Computed values

Zr₂LaKO₆ (Pmm2) by r²SCAN (remark: doubtful) => hole mass (harmonic mean over directions) 2.071 m_e
TiZr₂HfO₈ (C222), -1% uniaxial strain along [100] by GGA-PBEsol (remark: doubtful) => hole mass (harmonic mean over directions) 2.922 m_e
ZrHf₃O₈ (P4̄2m) by MS2 (remark: doubtful) => hole mass (harmonic mean over directions) 1.215 m_e
GaN₅O₁₄ (I4̄), at 3 GPa by rev-vdW-DF2 (remark: doubtful) => hole mass (harmonic mean over directions) 7.325 m_e
Ni₃Rb₂S₄ (Fmmm), -1.5% uniaxial strain along [010] by LAK (remark: doubtful) => hole mass (harmonic mean over directions) 1.852 m_e
Pb2ScNbO6 (Amm2), +1.5% uniaxial strain along [100], other dimensions held by GGA-PBEsol => hole mass (harmonic mean over directions) 0.597 m_e, energy relative to the unstrained cell 1.821 meV/atom, uniaxial stress, positive in tension 3.239 GPa
InPS₃ (C2/m), on the lattice of AgPS3 by rev-vdW-DF2 => hole mass (harmonic mean over directions) 1.078 m_e
LiC (Immm), +3% biaxial strain in the (010) plane by GLLB-SC (remark: doubtful: the differences between the cells may be largely numerical noise or rounding) => hole mass (harmonic mean over directions) 2.024 m_e
B₂NP (Pmm2) by mBJ => hole mass (harmonic mean over directions) 0.567 m_e
fluorite titanium dioxide by LDA => hole mass (harmonic mean over directions) 0.577 m_e; vs experiment: TiO2 (anatase, I41/amd): hole mass = 0.8 m_e
Mg₃PbS₄ (R3m), at 4 GPa by GGA-PBE (remark: doubtful) => hole mass (harmonic mean over directions) 1.992 m_e
lutetium tantalate (P4̄m2) by GGA-PBEsol => hole mass (harmonic mean over directions) 1.311 m_e
In2GaP3 (Imm2), +0.75% uniaxial strain along [100] by PBE+SOC => hole mass (harmonic mean over directions) 0.176 m_e
cubic potassium tantalate, -1.5% uniaxial strain along [111] by rVV10 (remark: doubtful) => hole mass (harmonic mean over directions) 1.505 m_e
matlockite-type BaFCl by LDA => hole mass (harmonic mean over directions) 1.316 m_e
AlInSc₂O₆ (R3), +2% biaxial strain in the (0001) plane by GGA-PBE => hole mass (harmonic mean over directions) 1.195 m_e, energy relative to the unstrained cell 9.899 meV/atom, mean in-plane stress, positive in tension 7.104 GPa
LiNaI₆O₁₆ (P4̄), -1.6% biaxial strain in the (100) plane by r2SCAN+D3(BJ)-ATM (remark: doubtful: the cells may differ in a second way, such as a distortion that only some of them made, so their differences needn't come from the stated change) => hole mass (harmonic mean over directions) 3.207 m_e
PZT 50/50 (Pmm2), +2% uniaxial strain along [001], other dimensions held by LDA (remark: doubtful) => hole mass (harmonic mean over directions) 0.554 m_e
Al₂PAs (P4̄m2) by LDA => hole mass (harmonic mean over directions) 0.279 m_e
SnSi₄C₅ (R3m), +1% biaxial strain in the (0001) plane, other dimensions held by GGA-PBE => hole mass (harmonic mean over directions) 0.613 m_e, energy relative to the unstrained cell 3.459 meV/atom, mean in-plane stress, positive in tension 4.767 GPa
thallium hexachlorostannate (Fm3̄m), at 1 GPa by GLLB-SC => hole mass (harmonic mean over directions) 1.036 m_e
Ta₂LiAgO₆ (Cmmm) by RPBE => hole mass (harmonic mean over directions) 0.932 m_e
Ti₂ZrBa₃O₉ (Pmm2) by GLLB-SC (remark: doubtful) => hole mass (harmonic mean over directions) 1.548 m_e
HfAl₂BaO₆ (P4/mmm) by r2SCAN+rVV10 => hole mass (harmonic mean over directions) 1.990 m_e